lithium manganese nickel phosphide (LiMn$_{2}$Ni$_{2}$P$_{12}$) in Cm (no spin) was studied in r2SCAN, where its ΔE$_{f}$ equals -0.4 eV atom⁻¹.

RbPb$_{3}$O$_{3}$F$_{3}$ in R3 was studied in r2SCAN+rVV10, where its ΔE$_{f}$ equals -1.8 eV atom⁻¹.

ScBH in R$\bar{3}$m was studied in r2SCAN, where its ΔE$_{f}$ equals -0.8 eV atom⁻¹.

Within r2SCAN, Cd$_{3}$Si$_{8}$C$_{8}$ in P$\bar{3}$m1 is found to have a ΔE$_{f}$ of -0.2 eV atom⁻¹.

the Y-Ru compound Y$_{3}$Ru in Pnma was studied in r2SCAN, where its ΔE$_{f}$ equals -0.3 eV atom⁻¹.

the Ba-Al-Sn compound BaAl$_{3}$Sn in I4mm was studied in PBEsol, where its ΔE$_{f}$ equals -0.3 eV atom⁻¹.

Within r2SCAN, LuSF in R$\bar{3}$m is found to have a ΔE$_{f}$ of -3.2 eV atom⁻¹.

When SnWO4 (phase not stated) is measured, the formation enthalpy is -1163 kJ/mol (298 K). tin tungsten oxide (SnWO$_{4}$) in Cc was studied in HSE06, where its ΔE$_{f}$ equals -1.8 eV atom⁻¹.

Within r2SCAN+rVV10, Rh$_{2}$Ge$_{3}$Te$_{3}$ in R$\bar{3}$ is found to have a ΔE$_{f}$ of -0.4 eV atom⁻¹.

Within r2SCAN, CaLaO(BO$_{3}$) in R3 is found to have a ΔE$_{f}$ of -3.3 eV atom⁻¹.

Within r2SCAN+rVV10, copper thorium telluride (CuTh$_{2}$Te$_{6}$) in Pm is found to have a ΔE$_{f}$ of -1.0 eV atom⁻¹.

magnesium copper germanide (MgCuGe) in P4/nmm was studied in r2SCAN, where its ΔE$_{f}$ equals -0.2 eV atom⁻¹.

Within r2SCAN+rVV10, lithium rhenium nitride (LiReN$_{2}$) in P6$_{3}$/mmc is found to have a ΔE$_{f}$ of -0.7 eV atom⁻¹.

MgPdAl2 in Fm-3m was studied in r2SCAN, where its ΔE$_{f}$ equals -0.3 eV atom⁻¹.

SnNb$_{2}$CCl$_{2}$ in P$\bar{3}$m1 was studied in PBEsol, where its ΔE$_{f}$ equals -0.9 eV atom⁻¹.

Within r2SCAN+rVV10, silver tantalum selenide (AgTaSe$_{2}$) in P6$_{3}$/mmc is found to have a ΔE$_{f}$ of -0.6 eV atom⁻¹.

Within r2SCAN, calcium silver silicide (Ca$_{3}$AgSi$_{5}$) in P$\bar{6}$2m is found to have a ΔE$_{f}$ of -0.5 eV atom⁻¹.

Within r2SCAN+rVV10, Cs2Ca2O3 in P21/c is found to have a ΔE$_{f}$ of -2.3 eV atom⁻¹.

yttrium bismuth telluride (YBi$_{3}$Te$_{4}$) in Pm$\bar{3}$m was studied in PBE, where its ΔE$_{f}$ equals -0.3 eV atom⁻¹.

Within r2SCAN, rubidium manganese telluride (RbMnTe$_{2}$) in I$\bar{4}$m2 is found to have a ΔE$_{f}$ of -0.7 eV atom⁻¹.

Within r2SCAN, Lu2CoBe2B6 in Cmmm is found to have a ΔE$_{f}$ of -0.5 eV atom⁻¹.

Bi$_{2}$Ti$_{2}$Po$_{2}$S$_{3}$ in P$\bar{6}$m2 was studied in rev-vdW-DF2, where its ΔE$_{f}$ equals -0.8 eV atom⁻¹.

Within r2SCAN+rVV10, YCBr in C2/m is found to have a ΔE$_{f}$ of -1.3 eV atom⁻¹.

Within r2SCAN, LiBeBO$_{3}$ in P1 is found to have a ΔE$_{f}$ of -2.6 eV atom⁻¹.